Computed values

crystal	symmetry	theory	result
Ti6Al2N (titanium aluminum nitride)	I4/mmm, tetragonal	r2SCAN	per-atom electron population of the occupied Ti(3d) states 2.9; E_F-referenced center of mass of the occupied Ti 3d partial DOS -1.40 eV; per-atom electron population of the occupied Al(3p) states 2.6; E_F-referenced center of mass of the occupied Al 3p partial DOS -2.25 eV; per-atom electron population of the occupied N(2p) states 4.2; E_F-referenced center of mass of the occupied N 2p partial DOS -5.10 eV
Cs2Ca2US6	C2/m	r2SCAN+rVV10	per-atom electron population of the occupied Cs(5p) states 6.0; band center ε_5p − E_VBM of occupied Cs states -7.64 eV; per-atom electron population of the occupied U(6d) states 2.9; per-atom electron population of the occupied U(5f) states 2.7; band center ε_5f − E_VBM of occupied U states -0.88 eV; per-atom electron population of the occupied S(3p) states 4.8